Simulation summary

* surface reaction Rh(CH<sub>2</sub>CHCH<sub>2</sub>)<sub>2</sub>(ads) + O(ads) → Rh(CH<sub>2</sub>CHCH<sub>2</sub>)(ads) + CH<sub>2</sub>CHCH<sub>2</sub>O(ads) on Rh(111): optB88-vdW//rev-vdW-DF2 (remark: this method puts whole depositions too far uphill) reaction energy (each species adsorbed separately) 0.54 eV
* Σ51 (772)[1-10] symmetric tilt grain boundary in bcc W: r2SCAN radius of the largest interstitial hole, to the nearest nucleus 2.16 Å
* reaction Pt(CH3)2(CO)2(g) → Pt(s) + 2 CO(g) + 2 CH3(g): RPBE//rev-vdW-DF2 (remark: this method missed its lab check, putting depositions too far uphill) electronic reaction energy 4.05 eV, reaction free energy with each gas at 1 bar (200 °C) 1.74 eV, reaction free energy with each gas at 1 bar (300 °C) 1.33 eV, reaction free energy with each gas at 1 bar (400 °C) 0.92 eV
* reaction AlI* → Al* + I* on Al-terminated γ-TiAl(110): harmonic transition-state theory on RPBE//rev-vdW-DF2 (remark: may include the slab's own magnetism) log10 of the forward rate constant in s⁻¹ (200 °C) 3.9, log10 of the forward rate constant in s⁻¹ (300 °C) 5.4, log10 of the forward rate constant in s⁻¹ (400 °C) 6.5, log10 of the backward rate constant in s⁻¹ (300 °C, per site at unit coverages) 12.5, log10 of the reaction probability per collision from the gas (300 °C) 0.0
* Mo(110)-(2×1)-O (θ = 1/2, 3-fold hollow sites), C atom (in C8H10O2Ru; bonded to 3 C and Ru; one of 2 alike) of reacted tricarbonyl(2,3-dimethylbutadiene)ruthenium (split into C8H10O2Ru (on Mo and O) and CO (on Mo)), surface coverage 0.89 nm⁻²: r2SCAN ΔSCF on r2SCAN+rVV10 geometries (remark: its lab check passed, but had no case like this; other products may be lower) core-level C 1s binding energy (from the Fermi level, calibrated to one measured line) 284.86 eV
* gaseous WO2(NEtMe)2, name: bis(ethylmethylamido)dioxotungsten: ωB97X-D3(BJ) zero-point energy 6.239 eV
* Si<sub>44</sub>N<sub>62</sub>H<sub>26</sub> supercell representing amorphous SiN:H with 20 at% H, reaction Si-N + HF → Si-F + H-N of one molecule with one Si-N bond, one typical site: 1.76 Å bond, attacked Si with 4 N neighbors, leaving N with 1 H and 2 Si neighbors, angles to the bond 103° and 121°: r2SCAN+rVV10 (remark: not checked against measurements; the glass is a bond-switching model) energy of the molecule beside the bond before it reacts (relative to the free gas and the empty glass) -0.16 eV
* amorphous 10:1:1 indium-gallium-zinc oxide, O atom (bonded to 3 In and 1 Ga; 2.52 Å from the defect) at interstitial H (charge -1; as a hydroxyl; nearest metals In at 2.6 Å, Ga at 2.7 Å, In at 2.7 Å, In at 2.7 Å and In at 2.8 Å): r2SCAN (remark: not checked against measurements; a learned potential made the glass; it may ionize in a larger cell; metals trap two of the electrons, and in HSE06 such forms are almost never as stable as charge +1; without the cell's charged background, about 0.2 eV higher per unit of positive charge; with the core hole its sign may differ) initial-state O 1s binding-energy shift (relative to its element's mean in the defect-free film) 0.48 eV, initial-state O 1s binding-energy shift (relative to the same atom without the defect) 0.32 eV
* amorphous 1:3:2 indium-gallium-zinc oxide, O atom (of a hydroxyl; neighbours Ga at 1.96 Å (which has 4 O), Zn at 1.99 Å (4 O), Zn at 2.14 Å (4 O); H at 1.017 Å; 1.02 Å from the defect) at interstitial H (charge -1; as a hydroxyl; nearest metals Ga at 2.4 Å, Zn at 2.5 Å, Zn at 2.5 Å, Zn at 2.7 Å and Ga at 2.7 Å): HSE06 ΔSCF on r2SCAN geometries (remark: a learned potential made the glass; metals trap two of the electrons, and in HSE06 such forms are almost never as stable as charge +1; includes a lasting rearrangement of the glass; without the cell's charged background, about 0.2 eV higher per unit of positive charge) core-level O 1s binding-energy shift (relative to its element's mean in the defect-free film) 1.63 eV
* V_O point defect at the 180° DW on (100) in o-HfO<sub>2</sub> (Pca2_1), with the tetragonal pattern reversed and the polar layers in register, charge 0, defect at (0.25, 0.75, 0.25) of the non-polar parent's cell, 3-fold O site, one defect per 51 Å² of wall, wall moving with oxygen crossing the cation plane: HSE06 on r2SCAN+rVV10 geometries (remark: not checked against measurements) barrier for the same area of wall without the defect 0.097 eV
* the aqueous cleavage of the Ti-O bond of TiF3-OTi(OH)3 (a cluster model of TiO2) by water, 3 further explicit waters, in pure water, hydrolysis: LC-ωPBE-D3(BJ)/SMD//B3LYP-D4 (remark: this method missed its lab check; includes the metal's uptake of water; the metal may hold too few waters; forms with a further bridge, which can be much lower, were left out) Gibbs energy of the reactant complex relative to the separated reactants (25 °C) -31.9 kJ/mol, Gibbs energy of the transition state relative to the separated reactants (Ti-O breaks, 25 °C) 20.5 kJ/mol, Gibbs energy of the product complex relative to the separated reactants (25 °C) 9.4 kJ/mol
* Ru(0001) (clean surface), ordered monolayer of the alcohol C8H18O (R-OH → RO* + ½ H2, R = octyl), 4.54 molecules/nm², 2 per cell: rev-vdW-DF2 (remark: this kind of calculation missed its lab check; such tilts were far too large) mean tilt of the tails from the surface normal 39 degrees